Simulation summary

interface-adjacent O vacancy in the SiO2/4H-SiC(11-20) heterostructure, a-SiO2 side, 1.7 Å from interface 2, site with 2 Si nearest neighbors by DFT-HSE06 (remark: one site in one model; the carrier is trapped on other atoms nearby; the defect moves or rebonds away from this site; this method missed its lab check) -> effective correlation energy U (charge -1) 0.28 eV